When IrOsRe₆ [P-6m2] (element: Ir) is calculated with r²SCAN, with a core hole, the mean Ir 4f7/2 binding energy with a core hole is 60.58 eV and the range of the Ir 4f7/2 binding energies over the sites is 0.00 eV.